Computed values

According to DFT (PBEsol), BaRh2Sn in R-3m (-0.75% uniaxial strain along [0001]) (remark: without LO-TO splitting) has a top zone-centre optical mode of 216 cm⁻¹.

According to DFT (PBEsol), ordered Ge₀.₅Si₂.₅C in Pmm2 (remark: without LO-TO splitting) has a top zone-centre optical mode of 647 cm⁻¹.

At the MACE-MPA-0 (machine-learned potential) level, lithium scandate in I-42d (remark: without LO-TO splitting) shows a top zone-centre optical mode of 587 cm⁻¹.

According to DFT (PBEsol), PdSbSr in P-6m2 (uniaxial [1-100] strain of +3%) (remark: without LO-TO splitting) has a top zone-centre optical mode of 189 cm⁻¹.